According to r²SCAN, PdAu2Sn4 (space group R-3m) has a DOS at E_F of 0.43 per eV per atom.
According to r²SCAN, BaCuAl2 (space group R3m) has a free-carrier plasma frequency of 4.00 eV, a v_F,rms of 5.26 ×10⁵ m/s, a ρλ of 18.4 ×10⁻¹⁶ Ω m², a plasma frequency along the direction where it is lowest of 2.75 eV, a maximum plasma frequency of 4.50 eV and a ρλ product along the best axis of 15.3 ×10⁻¹⁶ Ω m².
At the r²SCAN level, Sr3TcH7 (space group P63/mmc) shows a mean Bader charge on strontium atoms of 1.47 e, a mean Bader charge on technetium atoms of 0.09 e and a mean Bader charge on hydrogen atoms of -0.64 e.
According to r²SCAN, Ca3ScGa4 (space group P4/mmm) has a calculated band-gap energy of 0.00 eV.